Relaxed structures from a DFT study of a free-standing (110) film of 6 cation layers cut from tetragonal (P42/nmc) HfO2; indexed on a 3.6 × 3.6 × 5.2 Å cell, with 2 × (O replaced by 2 F) on each face per 26 Å² cell

They can include metastable forms, forms that only their symmetry keeps from distorting, and reference structures, such as a clean host or a free molecule. Many lattices were held, and may come from another functional. Learned potentials proposed many of the starting structures, and made any amorphous part.

A film (8 F, 12 Hf and 20 O atoms), relaxed in r2SCAN+rVV10:
40
Lattice="5.0421 0 0 0 5.1571 0 0 0 29.4" pbc="T T F"
F 1.492 2.969 7.004
F 4.044 3.591 6.995
F 3.625 0.887 7.311
F 1.091 0.507 7.382
Hf 0.004 2.141 8.17
Hf 2.552 4.415 8.169
O 3.332 2.737 9.199
O 0.851 3.781 9.272
O 3.241 0.131 9.813
O 0.706 1.281 9.858
Hf 2.431 1.93 10.831
Hf 0.007 4.71 10.867
O 3.77 3.407 11.868
O 3.734 0.886 12.035
O 1.247 3.198 12.077
O 1.222 0.58 12.248
Hf 2.676 4.573 13.249
Hf 4.912 2.045 13.253
O 3.998 0.44 14.412
O 3.561 3.022 14.383
O 1.422 4.303 14.848
O 1.095 1.743 14.868
Hf 0.183 0.244 16.018
Hf 2.346 2.822 16.032
O 3.776 1.593 16.976
O 3.802 4.168 16.973
O 1.284 1.456 17.414
O 1.254 4.033 17.409
Hf 2.719 0.215 18.358
Hf 4.861 2.793 18.359
O 4.14 1.148 19.454
O 3.438 3.726 19.453
O 1.564 0.135 20.056
O 0.974 2.714 20.057
Hf 0.209 1.117 21.174
Hf 2.329 3.696 21.174
F 3.617 0.049 21.88
F 3.964 2.628 21.88
F 1.519 2.174 22.404
F 1.02 4.753 22.405
